Simulation summary

According to r2SCAN meta-GGA, a Sn dopant on a Si site (Sn_Si) (site 2 of 5) in GeSi13 (space group R3) (1 of 39 replaced) has a computed widest DOS gap near the Fermi level EF of 0.751 eV and a computed gap between the highest occupied and lowest unoccupied levels of 0.751 eV.

According to DFT (PBEsol), a (110)-oriented surface of Zn2ZrY (space group P4/mmm) (4.8 Å thick film) has a DOS near EF (about ±0.2 eV) of 1.355 states/eV per atom.